{"formula": "Si etch reaction in which HF(aq) and H3O⁺(aq) cleave the Si-Si bond of the model cluster Si(SiH3)F2-SiH3", "case": "3 further explicit waters, etchant at 1 mol/L, its parts already together, an alternative to the lowest path found, direct path with no adduct", "xc": "r2SCAN-D4/SMD//B3LYP-D4", "remark": "this method missed its lab check", "Gibbs energy barrier at 25 °C (largest rise from the reactants or any minimum reached first) [kJ/mol]": 115.8}
{"formula": "H3PO4 attack on a Zr(OH)3-OZr(OH)3 cluster representing ZrO2 with Zr–O bond rupture in aqueous medium", "case": "3 further explicit waters, etchant at 1 mol/L, an alternative to the lowest path found, a path on which the metal first binds the new group", "xc": "r2SCAN-D4/SMD//B3LYP-D4", "remark": "this method missed its lab check; rough, as a constrained structure stands in for a saddle; the metal has fewer neighbors than in many solids, so may react far more easily than its film; the metal may hold too few waters; ωB97M-V's barriers on metals are below measured ones; forms with a further bridge, which can be much lower, were left out", "Gibbs energy barrier at 25 °C (largest rise from the reactants or any minimum reached first) [kJ/mol]": 61.9}
{"formula": "solution-phase Si-Si bond oxidation of SiH2(OH)-SiH2SiH3 (Si cluster model, oxidizer: H2O2, solvent: water)", "case": "3 further explicit waters, etchant at 1 mol/L, multistep oxidation", "xc": "PBE0-D3(BJ)/SMD//B3LYP-D4", "remark": "this method missed its lab check", "Gibbs energy barrier at 25 °C (largest rise from the reactants or any minimum reached first) [kJ/mol]": 91.5, "log10 of the Eyring rate per bond in s⁻¹ (25 °C, 1 mol/L of etchant)": -3.2}
{"formula": "Si-O bond scission in Si(OSiH3)2(CH3)-OSiH3 (low-k SiCOH cluster model) by aqueous OH⁻ in the presence of N(CH3)4⁺", "case": "3 further explicit waters, etchant at 1 mol/L, its parts already together, associative path", "xc": "PBE0-D3(BJ)/SMD//B3LYP-D4", "remark": "this method missed its lab check", "Gibbs energy barrier at 25 °C (largest rise from the reactants or any minimum reached first) [kJ/mol]": 59.9, "log10 of the Eyring rate per bond in s⁻¹ (25 °C, 1 mol/L of preassociated etchant)": 2.3}
{"formula": "HF attack on a Ge(GeH3)(SiH3)(OH)-SiH3 cluster representing SiGe with Ge–Si bond rupture in aqueous medium", "case": "3 further explicit waters, etchant at 1 mol/L, an alternative to the lowest path found, direct path with no adduct", "xc": "r2SCAN-D4/SMD//B3LYP-D4", "remark": "this method missed its lab check; ωB97M-V's barriers for Ge and SiGe are far above those from measured etch rates", "Gibbs energy barrier at 25 °C (largest rise from the reactants or any minimum reached first) [kJ/mol]": 153.6}
{"formula": "aqueous cleavage of the Si-O bond of Si(CH3)3-OSi(OH)3 (a cluster model of a silylated oxide or low-k film) by F⁻", "case": "3 further explicit waters, etchant at 1 mol/L, associative path", "xc": "DLPNO-CCSD(T)/CBS//B3LYP-D4 plus ωB97M-V/SMD solvation", "remark": "this method missed its lab check", "Gibbs energy barrier at 25 °C (largest rise from the reactants or any minimum reached first) [kJ/mol]": 97.3, "log10 of the Eyring rate per bond in s⁻¹ (25 °C, 1 mol/L of etchant)": -4.2}
{"formula": "aqueous cleavage of the Si-Si bond of SiH-Si under the dimer of a nine-atom cage cut from Si(100) and capped with H (a cluster model of silicon) by HF", "case": "3 further explicit waters, etchant at 1 mol/L, direct path with no adduct", "xc": "LC-ωPBE-D3(BJ)/SMD//B3LYP-D4", "remark": "this method missed its lab check; rough, as its top isn't a saddle", "Gibbs energy barrier at 25 °C (largest rise from the reactants or any minimum reached first) [kJ/mol]": 134.9, "log10 of the Eyring rate per bond in s⁻¹ (25 °C, 1 mol/L of etchant)": -10.8}
{"formula": "the aqueous cleavage of the Ge-F bond of [GeF4-F]⁻ by acid hydrolysis with H3O⁺", "case": "3 further explicit waters, etchant at 1 mol/L, associative path", "xc": "PBE0-D3(BJ)/SMD//B3LYP-D4", "remark": "this method missed its lab check", "Gibbs energy barrier at 25 °C (largest rise from the reactants or any minimum reached first) [kJ/mol]": 57.0, "log10 of the Eyring rate per bond in s⁻¹ (25 °C, 1 mol/L of etchant)": 2.8}
{"formula": "aqueous cleavage of the Si-F bond of Si(OSiH3)(OH)2-F (a cluster model of fluorinated SiO2) by OH⁻", "case": "3 further explicit waters, etchant at 1 mol/L, associative path", "xc": "DLPNO-CCSD(T)/CBS//B3LYP-D4 plus ωB97M-V/SMD solvation", "remark": "this method missed its lab check", "Gibbs energy barrier at 25 °C (largest rise from the reactants or any minimum reached first) [kJ/mol]": 55.7, "log10 of the Eyring rate per bond in s⁻¹ (25 °C, 1 mol/L of etchant)": 3.0}
{"formula": "the aqueous cleavage of the Ge-Ge bond of Ge(GeH3)(OH)2-GeH3 (a cluster model of germanium) by NH3", "case": "3 further explicit waters, etchant at 1 mol/L, direct path with no adduct", "xc": "ωB97M-V/SMD//B3LYP-D4", "remark": "this method missed its lab check; ωB97M-V's barriers for Ge and SiGe are far above those from measured etch rates", "Gibbs energy barrier at 25 °C (largest rise from the reactants or any minimum reached first) [kJ/mol]": 131.7, "log10 of the Eyring rate per bond in s⁻¹ (25 °C, 1 mol/L of etchant)": -10.3, "log10 of the second-order Eyring rate constant per bond in L mol⁻¹ s⁻¹ (25 °C, dilute limit)": -10.3}
{"formula": "splitting of the silicon–chlorine bond of SiH2(SiH3)–Cl (a cluster mimicking silicon etched with a halogen) by solvent water with assistance from HF", "case": "3 further explicit waters, etchant at 1 mol/L, associative path", "xc": "ωB97M-V/SMD//B3LYP-D4", "remark": "this method missed its lab check; rough, as its top isn't a saddle", "Gibbs energy barrier at 25 °C (largest rise from the reactants or any minimum reached first) [kJ/mol]": 33.5, "log10 of the Eyring rate per bond in s⁻¹ (25 °C, 1 mol/L of etchant)": 6.9, "log10 of the second-order Eyring rate constant per bond in L mol⁻¹ s⁻¹ (25 °C, dilute limit)": 6.9}
{"formula": "aqueous cleavage of the B-O bond of [B(OH)F2-OSiH3]⁻ (a cluster model of borosilicate glass) by acid hydrolysis with H3O⁺", "case": "3 further explicit waters, etchant at 1 mol/L, dissociative path", "xc": "r2SCAN-D4/SMD//B3LYP-D4", "remark": "this method missed its lab check; rough, as its top isn't a saddle", "Gibbs energy barrier at 25 °C (largest rise from the reactants or any minimum reached first) [kJ/mol]": 51.7, "log10 of the Eyring rate per bond in s⁻¹ (25 °C, 1 mol/L of etchant)": 3.7}
{"formula": "F⁻-induced Si–O bond scission in the SiO2 model cluster Si(OSiH3)3-OSiH3 in water", "case": "3 further explicit waters, etchant at 1 mol/L, associative path", "xc": "ωB97M-V/SMD//B3LYP-D4", "remark": "this method missed its lab check", "Gibbs energy barrier at 25 °C (largest rise from the reactants or any minimum reached first) [kJ/mol]": 79.2, "log10 of the Eyring rate per bond in s⁻¹ (25 °C, 1 mol/L of etchant)": -1.1, "log10 of the second-order Eyring rate constant per bond in L mol⁻¹ s⁻¹ (25 °C, dilute limit)": -1.1}
{"formula": "reaction of H3O⁺(aq) with the low-k SiOCH model cluster Si(OH)3-CH3 that hydrolyzes the Si–C bond", "case": "3 further explicit waters, etchant at 1 mol/L, an alternative to the lowest path found, direct path with no adduct", "xc": "ωB97M-V/C-PCM//B3LYP-D4", "remark": "this method missed its lab check; probably too high, as the hydronium must stay beside the bond", "Gibbs energy barrier at 25 °C (largest rise from the reactants or any minimum reached first) [kJ/mol]": 193.7}
{"formula": "F⁻-induced Nb–O bond scission in the Nb2O5 model cluster NbO(OH)2-ONbO(OH)2 in water", "case": "3 further explicit waters, etchant at 1 mol/L, a path on which the metal first binds the new group", "xc": "ωB97M-V/C-PCM//B3LYP-D4", "remark": "this method missed its lab check; the metal has fewer neighbors than in many solids, so may react far more easily than its film; the metal may hold too few waters; ωB97M-V's barriers on metals are below measured ones; forms with a further bridge, which can be much lower, were left out", "Gibbs energy barrier at 25 °C (largest rise from the reactants or any minimum reached first) [kJ/mol]": 66.2, "log10 of the Eyring rate per bond in s⁻¹ (25 °C, 1 mol/L of etchant)": 1.2}
{"formula": "Si-O bond breaking by HF2⁻ (aqueous, SiO_xN_y cluster model Si(OSiH3)2(NH2)-OSiH3)", "case": "3 further explicit waters, etchant at 1 mol/L, an alternative to the lowest path found, associative path", "xc": "ωB97M-V/SMD//B3LYP-D4", "remark": "this method missed its lab check", "Gibbs energy barrier at 25 °C (largest rise from the reactants or any minimum reached first) [kJ/mol]": 75.8}
{"formula": "the aqueous cleavage of the Y-O bond of Y(OH)2(H2O)-OY(OH)2(H2O) (a cluster model of Y2O3) by H2O2 (keeping its O-O bond)", "case": "3 further explicit waters, etchant at 1 mol/L, an alternative to the lowest path found, a path on which the metal first binds the new group", "xc": "ωB97M-V/C-PCM//B3LYP-D4", "remark": "this method missed its lab check; the metal has fewer neighbors than in many solids, so may react far more easily than its film; the metal may hold too few waters; ωB97M-V's barriers on metals are below measured ones; forms with a further bridge, which can be much lower, were left out", "Gibbs energy barrier at 25 °C (largest rise from the reactants or any minimum reached first) [kJ/mol]": 65.3}
{"formula": "the aqueous cleavage of the Si-O bond of Si(OH)F2-OSiH3 (a cluster model of SiO2) by water (helped by H2SO4)", "case": "3 further explicit waters, etchant at 1 mol/L, its parts already together, associative path", "xc": "r2SCAN-D4/SMD//B3LYP-D4", "remark": "this method missed its lab check", "Gibbs energy barrier at 25 °C (largest rise from the reactants or any minimum reached first) [kJ/mol]": 50.2, "log10 of the Eyring rate per bond in s⁻¹ (25 °C, 1 mol/L of preassociated etchant)": 4.0}
{"formula": "the aqueous cleavage of the Si-H bond of SiH-H on an edge of a ten-atom cage cut from silicon and capped with H, as on a (100) face (a cluster model of silicon) by OH⁻", "case": "3 further explicit waters, etchant at 1 mol/L, associative path", "xc": "ωB97M-V/SMD//B3LYP-D4", "remark": "this method missed its lab check", "Gibbs energy barrier at 25 °C (largest rise from the reactants or any minimum reached first) [kJ/mol]": 64.7, "log10 of the Eyring rate per bond in s⁻¹ (25 °C, 1 mol/L of etchant)": 1.5, "log10 of the second-order Eyring rate constant per bond in L mol⁻¹ s⁻¹ (25 °C, dilute limit)": 1.5}
{"formula": "NH3-aided aqueous reaction of water with the SiO2 model cluster Si(OH)3-OSiH3 that breaks the Si–O bond", "case": "3 further explicit waters, etchant at 1 mol/L, associative path", "xc": "ωB97M-V/C-PCM//B3LYP-D4", "remark": "this method missed its lab check", "Gibbs energy barrier at 25 °C (largest rise from the reactants or any minimum reached first) [kJ/mol]": 68.3, "log10 of the Eyring rate per bond in s⁻¹ (25 °C, 1 mol/L of etchant)": 0.8}
{"formula": "OH⁻ attack on Si(GeH3)2(OH)–H (molecular model of SiGe) in water with rupture of the Si–H bond", "case": "3 further explicit waters, etchant at 1 mol/L, associative path", "xc": "r2SCAN-D4/SMD//B3LYP-D4", "remark": "this method missed its lab check", "Gibbs energy barrier at 25 °C (largest rise from the reactants or any minimum reached first) [kJ/mol]": 58.6, "log10 of the Eyring rate per bond in s⁻¹ (25 °C, 1 mol/L of etchant)": 2.5}
{"formula": "HCl attack on an YCl2(H2O)-OY(OH)2(H2O) cluster representing Y2O3 with Y–O bond rupture in aqueous medium", "case": "3 further explicit waters, etchant at 1 mol/L, its parts already together, an alternative to the lowest path found, a path on which the metal first binds the new group", "xc": "PBE0-D3(BJ)/SMD//B3LYP-D4", "remark": "this method missed its lab check; the metal has fewer neighbors than in many solids, so may react far more easily than its film; the metal may hold too few waters; ωB97M-V's barriers on metals are below measured ones; forms with a further bridge, which can be much lower, were left out", "Gibbs energy barrier at 25 °C (largest rise from the reactants or any minimum reached first) [kJ/mol]": 52.3}
{"formula": "aqueous cleavage of the Al-O bond of Al(OH)2(H2O)-OSi(OH)3 (a cluster model of a silicate of Al) by water", "case": "3 further explicit waters, in pure water, hydrolysis", "xc": "ωB97M-V/SMD//B3LYP-D4", "remark": "this method missed its lab check; the metal has fewer neighbors than in many solids, so may react far more easily than its film; the metal may hold too few waters; ωB97M-V's barriers on metals are below measured ones; forms with a further bridge, which can be much lower, were left out", "Gibbs energy barrier at 25 °C (largest rise from the reactants or any minimum reached first) [kJ/mol]": 40.7, "log10 of the Eyring rate per bond in s⁻¹ (25 °C, in pure water)": 5.7}
{"formula": "reaction of H3O⁺(aq) with the SiO2 model cluster Si(OH)3-OSi(OH)F2 that hydrolyzes the Si–O bond", "case": "3 further explicit waters, etchant at 1 mol/L, associative path", "xc": "LC-ωPBE-D3(BJ)/SMD//B3LYP-D4", "remark": "this method missed its lab check; probably too high, as the hydronium must stay beside the bond", "Gibbs energy barrier at 25 °C (largest rise from the reactants or any minimum reached first) [kJ/mol]": 87.7, "log10 of the Eyring rate per bond in s⁻¹ (25 °C, 1 mol/L of etchant)": -2.6}